Simulation summary

compound  case  method  remark  niobium dissolution energy (monoclinic NbON in, monoclinic ZrO2 out) [eV per Nb]  change in the vacuum level difference across the slab relative to the undoped slab (surface closer to the dopants minus surface farther away) [eV]
unsupported (001) nanosheet comprising 6 cationic layers of m-ZrO2 (P21/c)  p(2×1), clean surfaces, 1 substitutional Nb at Zr sites with 1 N at O sites per 54 Å² cell, dopants in the second cation layer from the surface  PBEsol on r2SCAN+rVV10 geometries  not checked against measurements  0.479  0.14